Computed values

Sb2Te2S [No. 166] (orbitals: S Sb Te) was studied in r2SCAN+D4, where its Te p contribution to the monolayer conduction band minimum equals 24 %.